crystal	space group	system	functional	remark	substitution energy [eV]
ScPt<sub>6</sub>Zn	No. 123	Cd on the Zn site, 1 in 4	r²SCAN+SOC	-	0.6
BaMgPdAl	No. 160	Ge on the Al site, 1 in 8	r²SCAN	-	-0.5
Hf5S6Se2Te2	Cm	Lu substituting for Hf (next to 4 S, 1 Se and 1 Te), 1 in 10	r²SCAN+D3(BJ)	doubtful	-0.5
V3Mo2Pd	P4/mmm	Ti substituting for V (next to 4 Mo, 4 Pd and 6 V), 1 in 12	GGA-PBEsol	-	-0.7
YAlCO	No. 186	Si on the C site, 1 in 8	rev-vdW-DF2	doubtful: it includes the strain energy of another functional's geometry	1.5
Sc<sub>4</sub>Rh<sub>2</sub>Ga	No. 166	Zn on the Ga site, 1 in 4	HSE	-	0.7
TaRhAl2	P4/mmm	W substituting for Ta, 1 in 8	vdW-DF2	doubtful: it includes the strain energy of another functional's geometry	0.8
La3ZnO6	Cmc21	Al substituting for Zn, 1 in 4	r²SCAN+SOC	-	-6.1
Hf<sub>4</sub>SiC<sub>2</sub>	No. 11	Ge on the C site, 1 in 8	GGA-PBEsol	-	2.3
YAgZrS<sub>4</sub>	No. 74	As on the S site (next to 1 Ag, 2 Y and 1 Zr), 1 in 16	PET-OMat-S (machine-learned potential)	-	2.7
ordered Zr<sub>0.5</sub>Ti<sub>0.5</sub>Se<sub>2</sub>	No. 10	Nb on the Zr site, 1 in 4	r²SCAN+D3(BJ)	-	2.0
ordered Cs<sub>0.5</sub>Rb<sub>1.5</sub>KAs	No. 156	Ge on the As site (next to 1 Cs, 3 K and 7 Rb), 1 in 8	rSCAN	doubtful: it includes the strain energy of another functional's geometry	2.3
Mg<sub>2</sub>ScBiO<sub>6</sub>	No. 146	Sn on the Sc site, 1 in 7	r²SCAN	-	5.2
Pd<sub>2</sub>Sn<sub>4</sub>Sb	No. 166	Ag on the Pd site, 1 in 8	r²SCAN	-	1.3
Sc<sub>3</sub>InO	No. 166	S on the O site, 1 in 7	DFT-LDA	doubtful: it includes the strain energy of another functional's geometry	3.6
BaGaBO<sub>3</sub>F<sub>2</sub>	No. 176	Zn on the Ga site, 1 in 6	vdW-DF-C09	doubtful: it includes the strain energy of another functional's geometry	3.1
YRhBC	No. 129	Si on the C site, 1 in 8	r²SCAN+D3(BJ)-ATM	doubtful	0.3
Ni<sub>9</sub>Ge<sub>2</sub>As	No. 123	In on the Ge site, 1 in 8	HSE	-	0.8
Nb<sub>3</sub>Mo<sub>5</sub>	No. 229	Sn on the Nb site, 1 in 12	r²SCAN	-	1.4
SrRh<sub>4</sub>P<sub>3</sub>	No. 123	S on the P site (4-fold site), 1 in 12	HSE	-	0.5
Sc<sub>5</sub>AgS<sub>8</sub>	No. 119	Se on the S site (next to 4 Sc), 1 in 16	optB88-vdW	doubtful: it includes the strain energy of another functional's geometry	0.7
Ga<sub>2</sub>Te<sub>5</sub>	No. 87	Ru on the Ga site, 1 in 8	PET-OMat-S (machine-learned potential)	-	2.1
γ-Ni<sub>2</sub>SiO<sub>4</sub>	-	Cu on the Ni site, 1 in 8	r²SCAN+rVV10	doubtful: it includes the strain energy of another functional's geometry	1.5
Ta<sub>2</sub>Ru	No. 164	Pt on the Ru site, 1 in 12	PET-OMat-S (machine-learned potential)	-	0.1
Ru<sub>2</sub>Al<sub>3</sub>	No. 139	Co on the Al site (next to 6 Al and 8 Ru), 1 in 15	SevenNet-0 (machine-learned potential)	-	2.3
VSb<sub>2</sub>Se<sub>4</sub>	No. 2	W on the vanadium site (site 1 of 2), 1 in 4	MACE-MPA-0 (machine-learned potential)	doubtful: it includes the strain energy of another functional's geometry	2.4
Rb<sub>2</sub>NaScBr<sub>6</sub>	No. 87	I on the Br site (2-fold site), 1 in 30	r²SCAN+rVV10	-	0.6
Cd<sub>4</sub>Zn<sub>3</sub>Te<sub>7</sub>	No. 160	Tl on the Cd site (site 1 of 4), 1 in 12	HSE	-	1.5
D03 Fe<sub>3</sub>Ga	No. 225	Bi on the Ga site, 1 in 8	r²SCAN	-	2.5
Na2TiGeO5	P4/nmm	In substituting for Ge, 1 in 4	GGA-PBEsol	-	3.5
Ga<sub>3</sub>N<sub>2</sub>As	No. 186	Mn on the Ga site (next to 4 N), 1 in 24	N12	doubtful: it includes the strain energy of another functional's geometry	0.7
AgNCO	No. 11	Cl on the O site, 1 in 8	r²SCAN+rVV10	-	0.3